PBEsol gives CoPd in P-3m1 a volume of 12.7 Å³/atom.
r2SCAN predicts that a (101) slab of AgBiOSe in P4/nmm, #129 (3.7 Å slab) has an electron affinity of 3.30 eV.
r2SCAN+SOC predicts that Zn substituting for In in RhPdCuIn in F-43m (12.5% Zn) has a density of states within about 0.4 eV of the Fermi level of 0.405 states/eV per atom.
PBEsol gives Mg4IrPtIn2 in P-6m2, #187 an elastic constant C33 of 144.4 GPa, an elastic constant C44 of 23.66 GPa, a Poisson's ratio (Hill average) of 0.352, a longitudinal speed of sound in a polycrystal of 4.138 km/s, a transverse speed of sound in a polycrystal of 1.978 km/s and an elastic Debye temperature of 247.3 K.
r2SCAN+D3(BJ)-ATM predicts that a (110) slab of Sr2Sn3O8 in C2/m, #12 (16.7 Å slab) has an electron affinity of 3.10 eV.
MACE-MPA-0 (machine-learned potential) predicts that the (110) surface of WAu in Pm-3m (18.1 Å film) has a surface energy of -0.66 J/m2.
HSE06 gives neutral antisite Sr on the Ba sublattice (Sr_Ba) in BaSrZnAs2 in Cmc21, #36 (30-atom simulation cell) a theoretical widest gap near the Fermi level of 1.074 eV and a theoretical gap between filled and empty levels of 1.074 eV.
PBEsol predicts that a slab cut parallel to the (001) plane of ScHfAg (~12 Å slab cut parallel to {001} of the tetragonal parent structure, with Li occupying the outermost Sc sites) has a density of states within about 0.2 eV of the Fermi level of 0.978 states/eV per atom.